First-principles data

## *CH3Cl → *CH3 + *Cl over Rh(100)
rev-vdW-DF2 results
stretched C-Cl bond length in the TS geometry (bond breaking): 2.31 Å
rigid-slab imaginary frequency at the first-order saddle point, given as a positive number: 287 1/cm
Bader charge on the adsorbate in the transition state (net): -0.19 e
ΔE_ZPE‡ for the forward reaction: -0.10 eV